Q: What does PET-OMAD-S (machine-learned potential) give for trigonal Ta2VC3 (P-3m1) (remark: without LO-TO splitting)?
A: The highest zone-center phonon is 684 cm⁻¹.

Q: What does SevenNet-0 (machine-learned potential) give for tetragonal Ir3Ga2Al (P4/mmm) (ε_biax = +0.75% in the (001) plane) (remark: without LO-TO splitting)?
A: The highest zone-center phonon is 321 cm⁻¹.

Task: estimate the GGA-PBEsol result for tetragonal RuPt2Li (P4/mmm).
Answer: volume 14.0 Å³ per atom

Task: estimate the HSE result for monoclinic K2YBiS4 (P2/m) (ε_[100] = +1.5%, uniaxial).
Answer: lattice constant a 7.204 Å, lattice constant b 4.062 Å, lattice constant c 7.682 Å, density 3.910 g/cm³, mean distance to the nearest neighbour 2.891 Å and shortest distance from Y to its first shell of neighbours 2.773 Å

Q: What does GGA-PBEsol give for tetragonal Sc3ZrCu2 (P4/mmm) (ε_biax = -1.2% in the (001) plane)?
A: The lowest optical phonon at the zone centre (negative if imaginary) is 93.80 cm⁻¹.

Task: estimate the HSE result for rhombohedral MoPd4 (R-3m) (ε_biax = -0.75% in the (0001) plane).
Answer: volume 14.8 Å³ per atom

Q: What does DFT-LDA give for hexagonal SnSTe (P6_3mc)?
A: The formation energy is -0.24 eV per atom.

Task: estimate the GGA-PBEsol result for trigonal K2NaTa3O9 (P-3m1).
Answer: shear modulus (Hill average) 124.1 GPa, Young's modulus (Hill average) 309.5 GPa, elastic constant C11 361.5 GPa, elastic constant C12 109.3 GPa and elastic constant C13 141.7 GPa

Task: estimate the r²SCAN result for Sr2HfZrO6 (Pm).
Answer: volume 18.6 Å³ per atom

Q: What does DFT-LDA give for Mg2SeTe (R-3m)?
A: The hole mass (harmonic mean over directions) is 0.289 m_e.

Q: What does GGA-PBEsol give for pyrite-type GeN2 (Pa-3) (remark: without LO-TO splitting)?
A: The highest zone-center phonon is 994 cm⁻¹.

Q: What does r²SCAN give for tetragonal Ta3AuZn2 (P4/mmm) (in the Ta3CuZn2 lattice)?
A: The lowest optical phonon at the zone centre (negative if imaginary) is 80.39 cm⁻¹.